Calculated properties

reaction NH3* → NH2* + H* on Ru(0001) precovered with 2.0 tmm per nm², 1.02 nm² cell, tmm: trimethylenemethane
functional: harmonic transition-state theory on rev-vdW-DF2
remark: this method missed its lab check on clean surfaces' barriers; any barrier to entering the layer is left out
log₁₀ of the reaction probability per gas-surface collision at 300 °C, without blocking by the layer: -4.2

the reaction Mo(CH2CHCH2)Cp(CO)2* → Mo(CH2CHCH2)(CO)2* + (Cp)* on Mo(110) precovered with 2.9 CH2CHCH2 per nm², 1.75 nm² cell
functional: harmonic transition-state theory on optB88-vdW//rev-vdW-DF2
remark: the same calculation in rev-vdW-DF2 missed its lab check on clean surfaces' barriers; the layer rearranges into a higher form than its reference, and a lower one may exist; the search may have missed a lower arrangement of the layer; a lower path may have been missed; only an estimate, as no saddle converged; may be too fast, as any rise to the separated fragments isn't counted; DFT didn't follow the whole path
log₁₀ of the reaction probability per gas-surface collision at 300 °C, without blocking by the layer: -8.1